Computed values

trigonal TiTaW (P3m1), Mo replacing Ta, 1/9 substitution
functional: DFT (r2SCAN)
length of lattice vector a: 4.526 Å
unit-cell parameter c: 2.820 Å
average distance from the impurity site to the 14 nearest atoms: 2.956 Å
volumetric strain based on volume per atom: -0.672 %

CrPd3Cu3 (P63/m), (0001) surface, 8.8 Å film
functional: DFT (PBEsol)
remark: not the ground state
magnetic moment: 0.5 Bohr magnetons per atom

fluorite PaO$_{2}$
functional: DFT (r2SCAN)
density of states N(E) averaged over approximately E$_{F}$ ± 0.4 eV: 0.877 states/eV per atom

orthorhombic Mg$_{2}$ScSn$_{3}$ (Cmmm), (100) facet, 9.0 Å thick layer
functional: DFT (LDA)
remark: doubtful: it includes the strain energy of another functional's geometry
γ$_{surf}$: 0.8 J/m^2

tetragonal MnFe$_{2}$Ni (I4/mmm), (100) facet, 3.5 Å thick layer
functional: DFT (r2SCAN)
density of states N(E) averaged over approximately E$_{F}$ ± 0.2 eV: 0.793 states/eV per atom
spin polarisation near the Fermi level: -61.49 %
maximum atom-resolved spin moment: 4.005 Bohr magnetons

orthorhombic NbMoSi (Pnma), (001) facet, 16.1 Å thick layer
functional: DFT (r2SCAN)
work function Φ: 4.5 eV

monoclinic CdGePAs (Cc), (010) facet, 8.2 Å thick layer
functional: DFT (PBEsol)
calculated band gap: 0.7 eV

InGa5Al2Sb8 (P1)
functional: DFT (r2SCAN)
length of lattice vector a: 4.376 Å
lattice constant b: 7.551 Å
unit-cell parameter c: 15.06 Å

orthorhombic Zr$_{2}$TiRh$_{3}$ (Immm), (001) facet, 7.3 Å thick layer
functional: DFT (r2SCAN)
work function Φ: 3.8 eV

zircon (ZrSiO$_{4}$), Se replacing O, 1/32 substitution
functional: r²SCAN+D3(BJ)-ATM
remark: doubtful: the cell isn't fully relaxed
ΔE$_{sub}$: 7.0 eV

Hf3Se (Cmcm)
functional: AM05
remark: doubtful: it includes the strain energy of another functional's geometry
E$_{f}$: -0.6 eV per atom

orthorhombic Sc$_{2}$Ru$_{3}$Al (Cmmm), (100) facet, 8.7 Å thick layer
functional: DFT (r2SCAN)
average nearest-neighbour interatomic distance: 2.645 Å
slab thickness d between the centres of the outermost atoms: 6.601 Å
closest atom–atom distance: 2.606 Å